First-principles data

[r2SCAN] cubic gallium arsenide (GaAs) [F-43m], vacancy-type Frank partial dislocation, (111) stacking fault bounded by 1/3⟨111⟩ partials running along ⟨110⟩, minimum-energy core found, arrayed dipoles with a core-to-core spacing of 18 Å (remark: not checked against measurements): smallest bond angle (at the As core) = 88 degrees, largest bond angle (at the As core) = 135 degrees, lowest change in an atom's Voronoi volume from the bulk (at the As core) = -6.0 %, highest change in an atom's Voronoi volume from the bulk (at the As core) = 16.5 %